Calculated properties

Crystal & Symmetry & System & Functional & Remark & Result \\
\hline
the gas-phase abstraction ZnCl2 + CH3 → ZnCl + CH3Cl & - & - & r2SCAN-D4//ωB97X-D3(BJ) & - & heat of reaction ΔH at 298 K 86.5 kJ/mol \\
a perfect crystal of fcc Rh & - & pulled normal to (111) at 0 K with the lateral lattice held and no shear, in its smallest cell, which allows no slip & RPBE & not checked against measurements & theoretical tensile strength from the maximum of the normal stress–strain curve 35.0 GPa \\
InGaZnO4 (indium gallium zinc oxide) & #10 & O vacancy next to H at an interstitial site (V_O–H_i), Ga and Zn ordered in rows, charge +1, Cs symmetry, local vibrational mode: the highest of 3, mainly a stretch of Ga-H & RPBE at r2SCAN's lattice & - & ω_harm (84-site cell, 1 k-point) 1151 cm⁻¹ \\
bare (100)-oriented germanium surface with asymmetric dimers in a primitive (2×2) pattern & - & C atom (in C6H18HfN3; bonded to 3 H and N; one of 6 alike) of the adsorbed product of the step Hf(NMe2)4 → Hf(NMe2)3* + NMe2*, adsorbate coverage of 0.78 per nm² & r2SCAN on r2SCAN+rVV10 geometries & the product may have lower forms & Q_Bader of C (ground state) 0.38 e; atoms-in-molecules (AIM) charge on C with the core vacancy present and its charge counted -0.75 e; Bader electrons gained by the adsorbate upon core-hole creation (overestimates the charge transfer) 0.18; full span of initial-state C 1s XPS shifts within the set of like atoms (highest − lowest) 0.35 eV \\
N2H4* → NH2NH* + H* on Cp-precovered Mo(110) (2.3 Cp/nm²) & - & surface cell area 1.75 nm² & rev-vdW-DF2 & not checked against measurements & reaction energy with each species adsorbed separately -1.44 eV \\
Si & - & Fe at an interstitial site next to H at an interstitial site (Fe_i–H_i), overall spin moment 2 μB when the defect charge is +1, 3 μB when it is 0, metastable arrangement when it is 0 & DD-r2SCAN & other motions may carry the capture; one vibration describes it poorly; the carrier changes its orbital on the way; from an extrapolated curve; such barriers missed their lab check, and real ones can be far lower & nonradiative hole capture barrier in the Marcus approximation, charge state 0 before capture 0.06 eV \\
H2O(a) + O(a) → 2 OH(a) step on the Al3Sc(111) slab with both Al and Sc in the terminating layer & - & - & optB88-vdW//rev-vdW-DF2 & the same calculation in rev-vdW-DF2 missed its lab check & reaction barrier referenced to the separately adsorbed reactants 0.50 eV \\
Si0.5Ge0.5(100)-(2×1), with one Cl on each dimer atom, after adsorbing 13.1 O per nm² & - & removal of one surface atom as SiO(g), 1.23 nm² cell & rev-vdW-DF2//r2SCAN+rVV10 & not checked against measurements; a rebuilt layer, which a real surface needn't reach; an upper bound; one random arrangement of the alloy & energy of removal at the most favourable site found, using surface ligands where any are needed 4.41 eV \\
unsupported 3-cation-layer (111) slab cleaved from ferroelectric o-HfO2 (Pca21) & - & polar axis along c, 4 × (O → 2 F) per face per 45 Å² cell, face polarity as cut & r2SCAN+rVV10 & not checked against measurements; the film left that phase as it relaxed, and what it became depends on the search; the k-mesh can miss a band edge & ionisation energy of the positively polarised face 9.09 eV; IP (P⁻ surface) 8.67 eV; electron affinity (EA) on the face with positive polarisation charge 4.11 eV; P− surface electron affinity 3.69 eV; theoretical band gap (counting any surface states) 4.98 eV \\
WOCl4 adsorbed on Ir(111), with a quarter layer of O in fcc hollows (2×2) & - & coverage 0.98 per nm², reacted: split into WOCl3 (on Ir and O) and Cl (on Ir), 1 W-Cl bond opened & vdW-DF2 & not checked against measurements; other products may be lower & adsorption energy with surface reaction, referenced to the gas-phase molecule (exothermic negative) -1.92 eV \\
amorphous Si3N4 with 4.3 NH2 and 4.3 NH per nm² & - & reaction WF6 → WF5* + F* (opening one of the surface's Si-N bonds), 1.16 nm² cell, gas at 10 Pa & transition-state theory on HSE06-D3(BJ)//r2SCAN+rVV10 & r2SCAN+rVV10 missed its lab check on sticking probabilities; a higher saddle may lie on the way; an unconfirmed saddle; its edge-sharing tetrahedra may be unusually reactive; one patch of a glass that a learned potential made; the adsorbed molecule has a nearly broken bond; the slab has a lower form; with estimated vibrations & activation energy for reaction out of the adsorbed state from the Arrhenius equation at 250 °C 0.76 eV; log k (base 10, k in s⁻¹) for the surface reaction from the adsorbed state at 250 °C 8.6; log₁₀ of the forward reaction rate per surface site (s⁻¹) at 250 °C, back reaction ignored 4.0 \\
gas-phase dissociation Ru(C4H6)⁺ → Ru + 1,3-C4H6⁺ & - & ligand: butadiene & ωB97M-V//ωB97X-D3(BJ) & not checked against measurements; unsure, as CCSD(T) disagrees; an atom's spin-orbit lowering may be too small & energy change on dissociation at 0 K 4.76 eV \\
Nb & #229 & free-standing [110] nanowire (d = 0.45 nm), 4 atoms per unit cell, T = 300 K, transport along the wire axis & PBEsol + non-self-consistent spin-orbit coupling on rescaled r2SCAN geometries & not checked against measurements; the k-mesh may miscount a channel; run without spin, though it may be magnetic & ballistic Landauer conductance 5.77 G₀; area-normalized ballistic conductance 2.93 ×10¹⁵ S/m²; ballistic conductance per unit area relative to bulk 1.53; conductivity relative to bulk at the same constant relaxation time 1.32 \\
the gas-phase reaction CH3CH(CH3)CH3 → CH3CHCH3 + CH3 & - & - & r2SCAN+rVV10//PBE0-D3(BJ) & - & ΔH_rxn at 298 K 329.4 kJ/mol \\
the product complex of the gas-phase protolysis Ir(EtCp)(chd) + CH3OH → Ir(CH3O)(chd) + EtCpH & - & singlet; EtCpH: 1-ethylcyclopentadiene, chd: 1,3-cyclohexadiene & ωB97M-V//ωB97X-D3(BJ) & not checked against measurements & H_rel (298 K, separated reactants as zero) 90.6 kJ/mol \\
atomic F adsorbed on bare zinc-blende ZnS(110) & - & 0.82 adsorbates per nm² & rev-vdW-DF2//r2SCAN+rVV10 & the same calculation in r2SCAN+rVV10 missed its lab check; a bond of the surface opens & adsorption energy, negative when adsorption is favourable -2.96 eV; E_ads (vs. ½ F2) -1.79 eV \\